| compound | symmetry | system | theory | remark | surface energy γ [J/m^2] |
|---|---|---|---|---|---|
| B5 Ir3 Ta2 | Imm2, orthorhombic | (010) surface plane | DFT (r2SCAN) | - | 2.85 |
| Ba1 Ca1 Te4 | P4/nbm, tetragonal | (112) surface plane | r2SCAN+rVV10 | - | 0.51 |
| yavapaiite-type BaGe(PO4)2 | C2/m | (101) surface | DFT (r2SCAN) | - | 0.77 |
| Ir1 Si1 V6 | F4_132, cubic | (211) surface plane | DFT (r2SCAN) | - | 2.99 |
| Ag1 Br3 Cd1 | P2_1, monoclinic | (001) surface plane | r2SCAN+D4 | perhaps lowered by a distortion | 0.24 |
| PbSnO3 | I4/m | (110) surface | DFT (r2SCAN) | - | 0.30 |
| RbAg2CuTe2 | C2/m | (11-1) surface | r2SCAN+rVV10 | - | 0.45 |
| Ca3PdP2 | Pnma | (101) surface | DFT (r2SCAN) | - | 0.72 |
| As4 Na1 Pd6 | P-6m2, hexagonal | (10-12) surface plane | DFT (r2SCAN) | - | 0.78 |
| Cr1 La17 O36 Sn6 | P1, triclinic | (1-10) surface plane | DFT (r2SCAN) | - | 0.65 |
| Ba4 C2 Cu1 Li1 O10 | I-42m, tetragonal | (103) surface plane | DFT (r2SCAN) | - | 0.63 |
| As2 Ba1 Rh1 | Cmcm, orthorhombic | (010) surface plane | r2SCAN+rVV10 | - | 0.78 |
| WNiP | P-62m | (21-31) surface, no spin | DFT (r2SCAN) | - | 1.89 |
| B1 Fe8 Ga7 O48 Te8 | P3, trigonal | (01-11) surface plane | DFT (r2SCAN) | may be polar | 1.08 |
| Hf1 Si1 W1 | Pnma, orthorhombic | (101) surface plane | DFT (r2SCAN) | - | 2.56 |
| Mn2 Sb2 Yb1 | P-3m1, trigonal | (20-21) surface plane | DFT (r2SCAN) | - | 0.70 |
| Al1 As4 In3 | I-42m, tetragonal | (001) surface plane | DFT (r2SCAN) | - | 0.82 |
| As1 Bi1 Ni1 O5 | P2_1/c, monoclinic | (101) surface plane | r2SCAN+U | - | 0.67 |
| Au3 Cu5 | Cmmm, orthorhombic | (110) surface plane | RPBE | - | 0.91 |
| PdH6C4O4 | P2_1/m, monoclinic | (20-1) surface plane | r2SCAN+rVV10 | - | 0.13 |
| As3 Be2 P1 Sn2 | C2, monoclinic | (30-1) surface plane | DFT (r2SCAN) | - | 0.91 |
| chalcopyrite BeGeN2 | - | (111) surface plane | DFT (r2SCAN) | may be polar | 2.88 |
| Ba1 Pd1 Zn1 | P6_3/mmc, hexagonal | (0001) surface plane | DFT (LDA) | - | 0.83 |
| Hf2 Rb1 Se6 | Immm, orthorhombic | (011) surface plane | DFT (r2SCAN) | - | 0.20 |
| Hf1 N3 Sc2 | Immm, orthorhombic | (105) surface plane | DFT (r2SCAN) | - | 1.86 |
| La8RuV7O32 | P1 | (111) surface | DFT (r2SCAN) | may be polar | 0.55 |
| CrOF | Pmmn | (001) surface | r2SCAN+U+rVV10 | - | 0.23 |
| In5Bi3 | I4/mcm | (301) surface | r2SCAN+rVV10 | - | 0.51 |
| B1 Ni1 Ta4 | P4/mcc, tetragonal | (332) surface plane, without spin polarization | DFT (r2SCAN) | - | 3.06 |
| As3 Sc4 Se1 | R-3m, rhombohedral | (01-18) surface plane | DFT (r2SCAN) | - | 0.68 |
| Cu1 K2 Nb1 Se4 | Fddd, orthorhombic | (001) surface plane | r2SCAN+rVV10 | - | 0.19 |
| Ir1 Si1 Ti1 | Pnma, orthorhombic | (101) surface plane | DFT (r2SCAN) | - | 2.36 |